Q: What does rev-vdW-DF2 give for the reaction Rh(C2H4)2(acac)* → Rh(CH3C(O)CHC(CH2)O)(C2H4)2* + H* on Rh(111) precovered with 11.4 Al per nm² (1.57 nm² cell, acac: acetylacetonate) (remark: the layer has a lower arrangement that the search missed; the barrier may be far too high, as the path may not begin at the reactant's lowest pose; the surface itself rearranges; the search may have missed a lower arrangement of the layer)?
A: The d_TS(C-H), breaking bond is 1.57 Å, the magnitude of the TS imaginary frequency with the slab atoms held fixed is 872 cm⁻¹, the net QTAIM charge on the adsorbate in the transition state is -3.51 e and the ZPE difference between transition state and initial state is -0.15 eV.